Calculated properties

Within r2SCAN meta-GGA, a Tl-on-Al substitution (Tl_Al) in In3GaAl2Sb6 (space group P2) (substituted fraction x = 1/4) is found to have an a-axis length of 6.396 angstrom, a unit-cell parameter b of 6.414 angstrom, a length of lattice vector c of 10.09 angstrom, an avg. dopant–NN distance (4 neighbors) of 2.868 angstrom and a lattice volume change on a per-atom basis of 1.973 %.

A Sn-on-In substitution (Sn_In) (site 1 of 6) in In6AlP6As (space group R3m) (substituted fraction x = 1/18) was studied in r2SCAN meta-GGA, where its a-axis length equals 4.169 angstrom, its length of lattice vector c equals 71.25 angstrom, its avg. dopant–NN distance (4 neighbors) equals 2.577 angstrom and its lattice volume change on a per-atom basis equals 0.794 %.

Sc2Se3 (space group P-3m1) was studied in HSE06+D3, where its a-axis length equals 3.858 angstrom, its length of lattice vector c equals 9.643 angstrom, its calculated density equals 4.366 g/cm³, its mean nearest-neighbour (NN) spacing equals 2.646 angstrom and its average interlayer spacing equals 9.643 angstrom. Experiment gives Sc2Se3 (Sc2S3 type, orthorhombic, Fddd) a density of 4.55 g/cm³ (298 K).

Within r2SCAN meta-GGA, an As-on-Te substitution (As_Te) in KTlTe2 (space group I4/mcm) (substituted fraction x = 1/16) is found to have an a-axis length of 8.692 angstrom, a length of lattice vector c of 7.515 angstrom, an avg. dopant–NN distance (2 neighbors) of 2.712 angstrom and a lattice volume change on a per-atom basis of -0.899 %.

A Hg-on-Ag substitution (Hg_Ag) in CaAg2S2 (space group P-3m1) (substituted fraction x = 1/18) was studied in r2SCAN meta-GGA, where its a-axis length equals 4.172 angstrom, its length of lattice vector c equals 6.945 angstrom, its avg. dopant–NN distance (7 neighbors) equals 2.849 angstrom and its lattice volume change on a per-atom basis equals 1.031 %.

A Mn-on-Nb substitution (Mn_Nb) in NbAu2 (space group P6/mmm) (substituted fraction x = 1/9) was studied in r2SCAN meta-GGA, where its a-axis length equals 4.662 angstrom, its length of lattice vector c equals 2.749 angstrom, its avg. dopant–NN distance (14 neighbors) equals 2.998 angstrom and its lattice volume change on a per-atom basis equals 0.222 %.

Within HSE06 hybrid DFT, an As-on-Si substitution (As_Si) in thortveitite-type Sc2Si2O7 (substituted fraction x = 1/8) is found to have an a-axis length of 6.486 angstrom, a unit-cell parameter b of 8.536 angstrom, a length of lattice vector c of 4.759 angstrom, an avg. dopant–NN distance (4 neighbors) of 1.789 angstrom and a lattice volume change on a per-atom basis of 1.829 %.

SnGe6Si (space group Cm) was studied in DFT (PBEsol), where its a-axis length equals 15.08 angstrom, its unit-cell parameter b equals 4.057 angstrom and its length of lattice vector c equals 7.026 angstrom.

Within HSE06 hybrid DFT, Ca4GeS5 (space group I4) is found to have an a-axis length of 8.968 angstrom, a length of lattice vector c of 5.687 angstrom, a calculated density of 2.856 g/cm³, a mean nearest-neighbour (NN) spacing of 2.735 angstrom and an average nearest-neighbor distance for sulfur atoms of 2.733 angstrom.

A Hf-on-Ti substitution (Hf_Ti) in B19 TiPd (space group Pmma) (substituted fraction x = 1/16) was studied in r2SCAN meta-GGA, where its a-axis length equals 4.579 angstrom, its unit-cell parameter b equals 2.786 angstrom, its length of lattice vector c equals 4.889 angstrom, its avg. dopant–NN distance (12 neighbors) equals 2.865 angstrom and its lattice volume change on a per-atom basis equals 1.048 %.

TiNb2Ga4 (space group I4/mmm) was studied in r2SCAN meta-GGA, where its a-axis length equals 6.488 angstrom and its length of lattice vector c equals 5.533 angstrom.

TaSiC2 (space group Cm) was studied in r2SCAN meta-GGA, where its a-axis length equals 5.565 angstrom, its unit-cell parameter b equals 3.213 angstrom and its length of lattice vector c equals 22.00 angstrom.

Within r2SCAN meta-GGA, RhCu8 (space group I4/mmm) is found to have an a-axis length of 7.624 angstrom, a length of lattice vector c of 3.637 angstrom, a calculated density of 9.601 g/cm³, a mean nearest-neighbour (NN) spacing of 2.514 angstrom and an average distance d_avg from Cu to the 12 nearest atoms of 2.549 angstrom.

InGa3Al3Sb7 (space group R3m) was studied in r2SCAN meta-GGA, where its a-axis length equals 4.394 angstrom and its length of lattice vector c equals 75.33 angstrom.

An O-on-N substitution (O_N) (site 3 of 4) in Ga3N2P (space group Cm) (substituted fraction x = 1/12) was studied in r2SCAN meta-GGA, where its a-axis length equals 12.70 angstrom, its unit-cell parameter b equals 3.423 angstrom, its length of lattice vector c equals 8.063 angstrom, its avg. dopant–NN distance (4 neighbors) equals 2.067 angstrom and its lattice volume change on a per-atom basis equals 0.980 %.

wurtzite BeSe (space group P63mc) was studied in r2SCAN meta-GGA, where its a-axis length equals 3.643 angstrom, its length of lattice vector c equals 6.011 angstrom, its calculated density equals 4.229 g/cm³, its mean nearest-neighbour (NN) spacing equals 2.236 angstrom and its average distance d_avg from Se to the 4 nearest atoms equals 2.239 angstrom. Experiment gives BeSe (sphalerite, F-43m) a density of 4.315 g/cm³.